First-principles data

non-crystalline InGaZnO$_{4}$ formed by cooling at 270 kelvin per picosecond, Ga atom (bonded to 4 O; 3.01 Å from the defect) at interstitial H (charge +1; as a hydroxyl; nearest metals Zn at 2.5 Å, Zn at 2.5 Å, In at 2.7 Å, Ga at 3.0 Å and Ga at 3.0 Å)
functional: r2SCAN
remark: such values missed their lab check; a learned potential made the glass
⁷¹Ga QCC (C_Q): -6.9 MHz
EFG asymmetry parameter η: 0.59